- a-SiO2 capped with 2.1 trimethylsiloxy and 2.1 OH groups per nm², Br atom (bonded to Hf; Br-Hf 2.50 Å; one of 2 alike) of intact adsorbed HfBr4, surface coverage 0.69 nm⁻²: PBEsol ΔSCF on r2SCAN+rVV10 geometries (remark: not checked against measurements; one small patch, and a learned potential made the glass; the surface is metastable, as it has a lower form) Br 3d5/2 binding energy shift relative to Br bonded to Hf in gas-phase HfBr4 -2.43 eV
- pristine TiN(100), Br atom (bonded to Ti of the surface) of reacted SiBr4 (split into Br3Si (on Ti) and Br (on Ti)), surface coverage 0.86 nm⁻²: RPBE ΔSCF on r2SCAN+rVV10 geometries (remark: not checked against measurements; other products may be lower) Br 3d5/2 binding energy shift relative to Br bonded to Si in gas-phase SiBr4 (work function of the adsorbate-free surface added) -5.46 eV
- Ru(0001) surface with a 1/4 ML p(2×2) oxygen adlayer in hcp hollow sites, Br atom (bonded to Ti, and to Ru of the surface) of intact adsorbed TiBr4, surface coverage 0.99 nm⁻²: r2SCAN ΔSCF on r2SCAN+rVV10 geometries (remark: not checked against measurements; partly dissociated, with a bond stretched by over 18%; at best metastable, as a reacted form is lower; a bond of the surface opens) Br 3d5/2 binding energy shift relative to Br bonded to Ti in gas-phase TiBr4 (work function of the adsorbate-free surface added) -2.13 eV, Br 3d5/2 BE shift, initial-state part (adsorbate-free surface WF added, reference: Br bonded to Ti in gas-phase TiBr4) 0.16 eV, Br 3d5/2 BE shift due to final-state effects, referenced to Br bound to Ti in TiBr4 vapor (WF of the adsorbate-free surface added to the BE) -2.29 eV